DD-RSH-CAM gives Cd on Al's site in GaAl3P4 (space group P-43m) (an ordered alloy) (remark: not converged with the cell's size; this method missed its lab check on levels) an emission width at 300 K (electron capture at charge 0) of 0.28 eV.
PBEsol ΔSCF on r2SCAN+rVV10 geometries predicts that a C atom (in C2H6N; bonded to 3 H and N; C-N 1.46 Å; one of 3 alike) of the adsorbed product of the step Hf(NMe2)3* → Hf(NMe2)2* + NMe2* (earlier: Hf(NMe2)4 dissociates at its bond to NMe2) on pristine TiN(100) (coverage = 0.86/nm2) (remark: not checked against measurements; the program warned about the relaxation's electronic state; the product may have lower forms) has a core-level C 1s binding-energy shift (relative to C bonded to 3 H and N in gaseous Hf(NMe2)4, a mean over 8 such atoms, after adding the adsorbate-free surface's work function) of -2.31 eV.